With BEEF-vdW, we obtain for Hf$_2$Se$_8$TiZr (space group C2/m) (remark: doubtful: it includes the strain energy of another functional's geometry) an E$_{form}$ of -1.24 eV/atom.
With PET-OMat-S (machine-learned potential), we obtain for C$_3$HfNb$_2$W (space group R3m) an E$_{form}$ of -0.56 eV/atom.
Calculations on monoclinic Hg₂TlAlCl₄ (space group Cm) with HSE06 (remark: doubtful: it includes the strain energy of another functional's geometry) yield an E$_{form}$ of -1.10 eV/atom.
Calculations on HgLi$_2$S$_3$SeSi (space group Cm) with LDA yield an E$_{form}$ of -1.03 eV/atom.
With rMS-RPBEl, we obtain for rutile O$_2$W an E$_{form}$ of -1.56 eV/atom. When O2W (P21/c) is measured, the formation enthalpy is -563 kJ/mol (298 K).
With r2SCAN+rVV10, we obtain for TiRuO3 (space group R3c) (remark: doubtful: it includes the strain energy of another functional's geometry) an E$_{form}$ of -2.32 eV/atom.
Calculations on As$_2$BeCs$_4$ (space group R$\bar{3}$m) with r2SCAN yield an E$_{form}$ of -0.56 eV/atom.
Calculations on AgMg$_2$Ni (space group Fm$\bar{3}$m) with HSE06 yield an E$_{form}$ of -0.14 eV/atom.